First-principles data

Calculations on Fr2Rb2CdSb2 (R-3m) with r²SCAN+rVV10 yield an effective mass of electrons of 0.25 m_e.